Computed values

HfTiCo₃GeSi₃ (space group Pm, monoclinic) | PBE (remark: doubtful: the cell and its end members may not have kept one structure) | mixing enthalpy with respect to Amm2 Ti₂Co₃GeSi₃ and Amm2 Hf₂Co₃GeSi₃ 1.827 meV atom⁻¹